At the B3LYP-D4/C-PCM with 12 explicit outer waters level, the [Ba(C$_5$H$_7$O$_2$)(H$_2$O)$_7$]⁺ cation in water (capped square antiprismatic, singlet, ligand bound by 2 carbonyl O; ligand, in any protonation state: acetylacetonate) shows a mean Ba–O bond length to the ligand's carbonyl group of 2.771 Å, an average Ba–O$_w$ bond distance of 2.917 Å, a number of hydrogen bonds accepted from the solute by outer-shell water molecules of 11 and a no. of H-bonds accepted from outer H₂O of 9.